Calculated properties

Crystal  Space group  Case  Method  Remark  Result
m-HfO2  -  (F_O + Ti_Hf) complex, charge 0, spin 1/2, on the O site with 3 Hf at a mean 2.08 Å, about C1 symmetry, nucleus: O with 1 Ti at 2.00 Å and 2 Hf at 2.04 to 2.11 Å, 2.0 Å from the atom with the most spin  PBEsol on HSE06 geometries  -  ¹⁷O A_iso 5.07 MHz; anisotropic ¹⁷O hyperfine coupling constant b (A∥ = a + 2b) -0.81 MHz; electric quadrupole interaction constant eQV_zz/h of O-17 -0.89 MHz; Voronoi spin population of the atom 0.007 electrons
ordered Hf0.5Zr0.5O2  Pc  (C_O + Ga_Hf) complex, polar orthorhombic phase, Hf and Zr in alternate (001) planes, charge 0, spin 1/2, on the O site with 2 Hf and 1 Zr at a mean 2.11 Å, about C1 symmetry, nucleus: O with 2 Zr at 2.03 to 2.16 Å and 1 Hf at 2.07 Å, 2.7 Å from the atom with the most spin  PBEsol on HSE06 geometries  this charge is never the stable one  ¹⁷O A_iso -10.9 MHz; anisotropic ¹⁷O hyperfine coupling constant b (A∥ = a + 2b) -5.37 MHz; electric quadrupole interaction constant eQV_zz/h of O-17 1.23 MHz; Voronoi spin population of the atom 0.037 electrons
anatase TiO2  I41/amd  Co on Ti's site, charge +2, spin 3/2, about C1 symmetry, nucleus: O with 3 Ti at 1.91 to 2.00 Å, 4.21 Å from the atom with the most spin, mean of 2 alike  r²SCAN on HSE06 geometries  a lower, rearranged state exists; in a test radical the isotropic part was over 25% off the all-electron value  ¹⁷O A_iso -2.74 MHz; anisotropic ¹⁷O hyperfine coupling constant b (A∥ = a + 2b) -2.07 MHz
corundum (Al2O3)  -  (Ca_Al + V_O) complex, charge 0, spin 1/2, about C1 symmetry, nucleus: O with 4 Al at 1.87 to 1.98 Å, 3.28 Å from the atom with the most spin  r²SCAN on HSE06 geometries  in a test radical the isotropic part was over 25% off the all-electron value  ¹⁷O A_iso -41.1 MHz; anisotropic ¹⁷O hyperfine coupling constant b (A∥ = a + 2b) -6.85 MHz
C-type Y2O3  -  (Si_Y + H_i) complex, charge +1, spin 1/2, on the Y site with 6 O at a mean 2.28 Å, about C1 symmetry, nucleus: O with 3 Y at 2.20 Å, 2.9 Å from the atom with the most spin  DD-PBE0 on HSE06 geometries  this charge is never the stable one  ¹⁷O A_iso -20.1 MHz; anisotropic ¹⁷O hyperfine coupling constant b (A∥ = a + 2b) -4.79 MHz; electric quadrupole interaction constant eQV_zz/h of O-17 0.64 MHz; Voronoi spin population of the atom 0.034 electrons
monoclinic ZrO2  P21/c  Sc on Zr's site, charge 0, spin 1/2, about C1 symmetry, nucleus: O with 3 Zr at 2.05 to 2.21 Å, 2.7 Å from the atom with the most spin  HSE06  a lower, rearranged state exists  ¹⁷O A_iso -11.0 MHz; anisotropic ¹⁷O hyperfine coupling constant b (A∥ = a + 2b) -9.81 MHz; electric quadrupole interaction constant eQV_zz/h of O-17 -1.44 MHz; η_EFG 0.80; Voronoi spin population of the atom 0.056 electrons; local s-channel spin population (PAW-sphere projection) 0.002 electrons
β-Ga2O3  C2/m  (Ca_Ga + Li_i) complex, charge +1, spin 1/2, on the Ga site with 6 O at a mean 2.00 Å, about C1 symmetry, nucleus: O with 3 Ga at 1.86 to 1.95 Å, 2.77 Å from the atom with the most spin  HSE06  -  ¹⁷O A_iso -7.37 MHz; anisotropic ¹⁷O hyperfine coupling constant b (A∥ = a + 2b) -7.01 MHz; electric quadrupole interaction constant eQV_zz/h of O-17 6.77 MHz; η_EFG 0.13; Voronoi spin population of the atom 0.037 electrons; local s-channel spin population (PAW-sphere projection) 0.001 electrons
MgO  Fm-3m  (Li_Mg + Li_Mg) complex, charge 0, spin 1, about D2h symmetry, nucleus: O with 6 Mg at 2.10 to 2.17 Å, 2.77 Å from the atom with the most spin, mean of 2 alike  DD-PBE0 on HSE06 geometries  HSE06, which gave the structure, may spread the hole too far  ¹⁷O A_iso -7.52 MHz; anisotropic ¹⁷O hyperfine coupling constant b (A∥ = a + 2b) -8.45 MHz; electric quadrupole interaction constant eQV_zz/h of O-17 -2.12 MHz; Voronoi spin population of the atom 0.097 electrons
alpha-quartz SiO2  P3221  (P_Si + Sn_Si) complex, charge 0, spin 1/2, about C1 symmetry, nucleus: O with 1 Si at 1.59 Å and 1 Sn at 1.97 Å, 1.97 Å from the atom with the most spin  DD-PBE0 on HSE06 geometries  -  ¹⁷O A_iso -50.4 MHz; anisotropic ¹⁷O hyperfine coupling constant b (A∥ = a + 2b) -4.08 MHz; electric quadrupole interaction constant eQV_zz/h of O-17 -5.47 MHz; Voronoi spin population of the atom 0.027 electrons
wurtzite ZnO  P63mc  Mo_Zn defect, charge +3, spin 1/2, about Cs symmetry, nucleus: O with 1 Mo at 1.96 Å and 3 Zn at 2.09 to 2.13 Å, 1.96 Å from the atom with the most spin  HSE06  -  ¹⁷O A_iso -2.11 MHz; anisotropic ¹⁷O hyperfine coupling constant b (A∥ = a + 2b) -10.2 MHz; electric quadrupole interaction constant eQV_zz/h of O-17 1.63 MHz; η_EFG 0.39; Voronoi spin population of the atom 0.059 electrons; p-orbital spin population in the atom's PAW sphere 0.032 electrons
alpha-quartz GeO2  P3121  F on O's site next to interstitial H, charge +1, spin 1/2, about C1 symmetry, nucleus: O with 2 Ge at 1.74 to 1.76 Å, 3.24 Å from the atom with the most spin  DD-PBE0 on HSE06 geometries  this charge is never the stable one  ¹⁷O A_iso -10.9 MHz; anisotropic ¹⁷O hyperfine coupling constant b (A∥ = a + 2b) -2.14 MHz; electric quadrupole interaction constant eQV_zz/h of O-17 -7.55 MHz; Voronoi spin population of the atom 0.019 electrons
rutile SnO2  P42/mnm  Mn_Sn defect, charge +1, spin 2, about C2v symmetry, nucleus: O with 1 Mn at 1.85 Å and 2 Sn at 2.11 Å, 1.85 Å from the atom with the most spin  r²SCAN on HSE06 geometries  in a test radical the isotropic part was over 25% off the all-electron value  ¹⁷O A_iso -0.33 MHz; anisotropic ¹⁷O hyperfine coupling constant b (A∥ = a + 2b) 3.06 MHz
zircon-type ZrSiO4  -  (La_Zr + V_O) complex, charge -2, spin 1/2, about Cs symmetry, nucleus: O with 1 Si at 1.62 Å, 1 Zr at 2.10 Å and 1 La at 2.47 Å, 5.19 Å from the atom with the most spin, mean of 2 alike  r²SCAN on HSE06 geometries  in a test radical the isotropic part was over 25% off the all-electron value  ¹⁷O A_iso -7.03 MHz; anisotropic ¹⁷O hyperfine coupling constant b (A∥ = a + 2b) -1.29 MHz
bixbyite In2O3  Ia-3  Ag_In defect, charge +1, spin 1/2, on the In site with 6 O at a mean 2.18 Å, about Ci symmetry, nucleus: O with 3 In at 2.14 to 2.20 Å and 1 Ag at 2.24 Å, 2.24 Å from the atom with the most spin, mean of 2 alike  r²SCAN on HSE06 geometries  in a test radical the isotropic part was over 25% off the all-electron value  ¹⁷O A_iso -64.3 MHz; anisotropic ¹⁷O hyperfine coupling constant b (A∥ = a + 2b) -39.1 MHz